Simulation summary

DFT (r2SCAN) run on YRh₂ (P6₃/mmc) finished: optical dielectric constant (real part, 633 nm) = -2.7, imaginary part of the dielectric function at 633 nm = 30
DFT (r2SCAN) run on NdCuGe₂ (Cmcm) finished: main component V_zz of the EFG tensor at Cu = 0.40 ×10²¹ V/m², quadrupole asymmetry parameter for copper = 0.64, size of the Cu NMR quadrupolar coupling C_Q = 2.13 MHz, highest nuclear quadrupole resonance frequency of copper = 1.13 MHz
r²SCAN+U run on BaCdPuO₅ (C2/c) finished: net magnetization = 0.00 μB/atom
r²SCAN+U+rVV10 run on RbTi₂Cl₈ (P-1) finished: Bader volume averaged over Rb sites = 29.1 Å3, Bader volume averaged over Ti sites = 10.3 Å3, Bader volume averaged over Cl sites = 33.3 Å3